First-principles data

* Au3 Pd4 Sn1 [I4/mmm]: r2SCAN average Pd Bader charge -0.08 e, average Au Bader charge -0.20 e, average Sn Bader charge 0.92 e
* Ru1 Sn1 Zr1 [P-62m]: r2SCAN B/G ratio 2.80, longitudinal sound velocity vL 5.12 km s⁻¹, transverse sound velocity 2.52 km s⁻¹, average elastic wave velocity vm 2.83 km s⁻¹, characteristic Debye temperature Θ 317 K, amorphous limit of the lattice thermal conductivity 0.80 W/(m K)
* Br5 Ce1 Y1 [P21/m]: r2SCAN+rVV10 total magnetic moment per atom 0.3 μB/atom
* Sc4RhIr [C2/c]: r2SCAN density of states at the Fermi level 0.87 per eV per atom